Simulation summary

HSE06+D3(BJ) gives ordered HfS1.5Se0.5 (Pm) (remark: doubtful: it includes the strain energy of another functional's geometry) a heat of formation of -1.78 eV atom⁻¹.
DFT-PBEsol predicts that Sn3PdP4 (I-42m) has a heat of formation of -0.10 eV atom⁻¹.
MACE-MPA-0+D3(BJ) (machine-learned potential) predicts that Sc3LaSe6 (Imm2) has a heat of formation of -1.70 eV atom⁻¹.
DFT (LDA) predicts that FeIrCaGe2 (I-4m2) has a heat of formation of -0.55 eV atom⁻¹.
vdW-DF-C09 predicts that AlCo3Nb2 (P4/mmm) (remark: doubtful: it includes the strain energy of another functional's geometry) has a heat of formation of -0.28 eV atom⁻¹.
PET-MAD-S 1.6 (machine-learned potential) predicts that Cu4CaP2 (Cmmm) has a heat of formation of -0.46 eV atom⁻¹.
DFT (LDA) gives TiHfLaKO6 (F-43m) a heat of formation of -3.51 eV atom⁻¹.
DFT-PBEsol predicts that Ru6PtNi2 (P-3m1) has a heat of formation of 0.12 eV atom⁻¹.
DFT-HSE06 predicts that Al5N2P2Sb (I-4m2) (remark: doubtful: it includes the strain energy of another functional's geometry) has a heat of formation of -0.57 eV atom⁻¹.
DFT-PBEsol predicts that UAuP2 (I4/mmm) has a heat of formation of -0.55 eV atom⁻¹.
DFT-r2SCAN predicts that Ag2MnGeSe4 (I-42m) has a heat of formation of -0.40 eV atom⁻¹.
MS-PBEl predicts that Zn4Mg4Se7Te (P3m1) (remark: doubtful: it includes the strain energy of another functional's geometry) has a heat of formation of -0.90 eV atom⁻¹.
DFT-PBEsol predicts that Zn3NaRbO4 (Cm) has a heat of formation of -1.44 eV atom⁻¹.
OFR2 predicts that TiP-type HfAs (P63/mmc) has a heat of formation of -1.10 eV atom⁻¹.
DFT-HSE06 gives K2TeCl4Br2 (I4/mmm) a heat of formation of -1.22 eV atom⁻¹.
PET-MAD-S 1.6 (machine-learned potential) gives Nb2Ge (I4/mmm) a heat of formation of -0.29 eV atom⁻¹.
DFT-r2SCAN gives La2Co2SiGeP2 (P21/m) (spins ferromagnetic) (remark: doubtful) a heat of formation of -0.91 eV atom⁻¹.
DFT-HSE06 gives LaNi2Sb2 (I4/mmm) (remark: doubtful: it includes the strain energy of another functional's geometry) a heat of formation of -0.82 eV atom⁻¹.
DFT-r2SCAN gives CuSc2 (I4/mmm) a heat of formation of -0.16 eV atom⁻¹.
OFR2 predicts that Al4RuNiCo2 (Pmm2) (remark: doubtful: it includes the strain energy of another functional's geometry) has a heat of formation of -0.65 eV atom⁻¹.
SCAN+rVV10 predicts that B5PBi2Sb2 (I-4m2) has a heat of formation of 0.51 eV atom⁻¹.
DFT-HSE06 gives AgScSe2 (C2/m) a heat of formation of -1.29 eV atom⁻¹.
BLYP gives ZrTaCSn (P3m1) (P3m1-ordered, unlike-pair fraction 17%) (remark: doubtful: it includes the strain energy of another functional's geometry) a heat of formation of -0.50 eV atom⁻¹.
DFT-r2SCAN predicts that NbZnAgO4 (I-4) has a heat of formation of -1.89 eV atom⁻¹.